Calculated properties

CoNiCuSn₂ (P3m1), biaxially strained by +1% in the (112̄0) plane by vdW-DF-cx => electronic DOS in a window of about ±0.2 eV centered on the Fermi energy 0.613 states/eV per atom, ΔE vs. the undeformed cell 2.214 meV per atom, half-trace of the in-plane stress tensor (compression negative) 2.133 GPa
CdPb2S3 (Immm), +0.8% biaxial strain in the (001) plane by DFT-HSE06 => computed lowest direct bandgap 1.768 eV
Rh2AuZn3 (Cmmm) by DFT-PBEsol (remark: without LO-TO splitting) => highest optical phonon frequency at Γ 228 cm⁻¹
TaCu₃ (Pm3̄m), with the lattice vectors of VCu₃ by SevenNet-0 (machine-learned potential) => min. optical phonon freq. at Γ (imag. as negative) 150.3 cm⁻¹
InAl3PAs3 (Pmm2), -1% uniaxial strain along [010] by PET-MAD-S 1.6 (machine-learned potential) => ΔE vs. the undeformed cell 0.726 meV per atom, σ_uniaxial (tensile > 0) -1.002 GPa
BaSWO₆ (P3) by PET-OMAD-S+D3(BJ) (machine-learned potential) (remark: without LO-TO splitting) => highest optical phonon frequency at Γ 977 cm⁻¹
wurtzite cadmium oxide (P6₃mc), +2% [11̄00] uniaxial strain by DFT-HSE06 => computed lowest direct bandgap 0.871 eV [expt.: unstrained CdO (rocksalt, Fm-3m): smallest direct gap 2.3 eV (optical band gap)]
marcasite-type ruthenium dinitride by LDA (VWN) => electronic DOS in a window of about ±0.2 eV centered on the Fermi energy 0.429 states/eV per atom
SrTaIr₂Al (I4̄m2), with the lattice vectors of SrHfIr₂Al by DFT-PBEsol => ρ(300 K) 44.9 μΩ·cm
SnGeO2 (P4mm) by HSE12 => computed lowest direct bandgap 3.033 eV
titanium nitride, biaxially strained by -2.4% in the (111) plane by DFT-HSE06 => computed band gap 0.00 eV [expt.: unstrained TiN (rock-salt (B1), Fm-3m): band gap 0 eV (a metal, no gap)]
Ba₂ZnCd (Fm3̄m) by HSE12+SOC => electronic DOS in a window of about ±0.2 eV centered on the Fermi energy 0.603 states/eV per atom, mean Fermi speed 5.711 10⁵ m/s